RhSn<sub>2</sub> in Pnma
functional: r²SCAN
ρ<sub>calc</sub>: 9.324 g cm⁻³
mean nearest-neighbour distance: 2.736 Å
lattice parameter a: 8.146 Å
b lattice parameter: 3.281 Å
unit-cell parameter c: 9.070 Å
minimum pair distance r<sub>min</sub> around Rh sites: 2.721 Å
experiment: RhSn2 (CoGe2 type): density 9.39 g/cm³ (low-temperature form)

Ag2CaBr4 in C2/m
functional: GFN1-xTB (tight binding)
VRH shear modulus G: 9.84 GPa
polycrystalline Young's modulus (Hill): 26.33 GPa
Poisson's ratio (Voigt–Reuss–Hill average): 0.338
polycrystalline longitudinal elastic wave velocity v<sub>l</sub>: 2.932 km s⁻¹
transverse wave speed c<sub>T</sub> in a polycrystalline solid: 1.449 km s⁻¹

BNi<sub>2</sub>Pd in Cmcm
functional: MACE-MPA-0 (machine-learned potential)
atomic volume: 10.6 Å3/atom

Pb2CdSnTe4 in R3m
functional: PET-OMat-S (machine-learned potential)
heat of formation: -0.35 eV per atom

AlRu<sub>5</sub>Ti<sub>4</sub> in P4/mmm, -1.2% strain applied along the [100] axis
functional: SevenNet-l3i5 (machine-learned potential)
E(ε) − E(0): 1.591 meV/atom
stress along the uniaxial loading direction (positive for tension): -2.937 GPa

MnCo2B4 in Immm
functional: HISS
N(E) within ~0.2 eV of E<sub>F</sub>: 0.172 states/eV per atom
spin polarization around the Fermi energy: 1.33 %
maximum local spin moment: 3.156 Bohr magnetons

BiFe2F9 in P321, on the lattice of BiCo2F9
functional: HSE
net magnetic moment μ: 0.83 μ_B/atom

ClFNa in I4/mmm, (110)-plane biaxial strain: +0.8%
functional: r²SCAN
directionally averaged hole effective mass (harmonic mean): 1.697 m₀
E(ε) − E(0): 0.241 meV/atom
mean in-plane normal stress in the tension-positive convention: 0.488 GPa

AuCa<sub>2</sub>O<sub>6</sub>Ru in R3
functional: GGA-PBEsol
maximum local spin moment: 1.064 Bohr magnetons

calcium iodide (CaI<sub>2</sub>) in Pnma
functional: DD-r²SCANH
calculated E<sub>g</sub> (direct): 5.703 eV

Cs3Na2Cl3IBr in I-4m2
functional: r²SCAN
heat of formation: -1.97 eV per atom

Pd<sub>3</sub>Se<sub>2</sub> in R32
functional: r²SCAN
single-crystal elastic constant C33: 151.0 GPa
single-crystal elastic constant C44: 34.71 GPa
Poisson's ratio (Voigt–Reuss–Hill average): 0.350
polycrystalline longitudinal elastic wave velocity v<sub>l</sub>: 4.120 km s⁻¹
transverse wave speed c<sub>T</sub> in a polycrystalline solid: 1.980 km s⁻¹
Debye temperature Θ<sub>D</sub> from the average sound velocity: 248.8 K

C<sub>22</sub>H<sub>14</sub>N<sub>2</sub> in P2<sub>1</sub>/c, 3 GPa
functional: r²SCAN+D3(BJ)
calculated E<sub>g</sub> (direct): 2.110 eV

AsGaO<sub>3</sub> in R3m
functional: PBEsol0+SOC
remark: doubtful: the cell is unstable against strain in DFT
single-crystal elastic constant C11: 249.3 GPa
single-crystal elastic constant C12: 143.1 GPa
single-crystal elastic constant C13: 40.11 GPa
single-crystal elastic constant C33: 145.5 GPa
single-crystal elastic constant C44: 10.81 GPa

AgIn<sub>3</sub>Ir<sub>2</sub>Y<sub>3</sub> in P-62m, 2 GPa
functional: LDA
N(E) within ~0.2 eV of E<sub>F</sub>: 0.650 states/eV per atom

BaBiHZn in P3m1
functional: optPBE-vdW
heat of formation: -0.62 eV per atom